We ran harmonic transition-state theory on RPBE//rev-vdW-DF2 on CH3OH* dissociation to CH3O* + H* on I/Mo(110) with 6.2 I atoms/nm² (simulation cell of 1.12 nm² in the surface plane) (remark: any barrier to entering the layer is left out) and found that its log10 of the reactive sticking coefficient at 300 °C, neglecting site blocking by the layer is -10.1.
We ran harmonic transition-state theory on optB88-vdW//rev-vdW-DF2 on CH3CH2I* dissociation to C2H5* + I* on Cl/Ru(0001) with 5.9 Cl atoms/nm² (simulation cell of 1.02 nm² in the surface plane) (remark: the same calculation in rev-vdW-DF2 missed its lab check on clean surfaces' barriers; any barrier to entering the layer is left out) and found that its log10 of the reactive sticking coefficient at 300 °C, neglecting site blocking by the layer is -2.0.
We ran harmonic transition-state theory on rev-vdW-DF2 on the reaction Ir(MeCp)(cod)* → Ir(cyclo[CCH2CH2CHCHCH2CH2CH])(MeCp)* + H* on Ir(211) precovered with 7.7 NH per nm² (1.82 nm² cell, cod: 1,5-cyclooctadiene) (remark: this method missed its lab check on clean surfaces' barriers; any barrier to entering the layer is left out; DFT didn't follow the whole path; may be too fast, as any rise to the separated fragments isn't counted) and found that its log10 of the reactive sticking coefficient at 300 °C, neglecting site blocking by the layer is -6.8.
When the reaction Rh(C2H4)2(Cp)* → Rh(C2H4)2* + (Cp)* on Rh(111) precovered with 1.3 (Cp) per nm² (1.57 nm² cell) is calculated with harmonic transition-state theory on RPBE//rev-vdW-DF2 (remark: the path may rise further; any barrier to entering the layer is left out; only an estimate, as no saddle converged; may be too fast, as any rise to the separated fragments isn't counted), the log10 of the reactive sticking coefficient at 300 °C, neglecting site blocking by the layer is -13.7.